| compound | symmetry | functional | result |
|---|---|---|---|
| SrPt₂Si | P6₃/mmc | DFT-r2SCAN | crystallographic density Dx 9.92 g/cm^3; cohesive energy (E_coh) 5.36 eV atom⁻¹; N(EF) 0.411 per eV per atom |
| La₂CePN₅ | P4/ncc | DFT-r2SCAN | crystallographic density Dx 6.67 g/cm^3; cohesive energy (E_coh) 5.82 eV atom⁻¹ |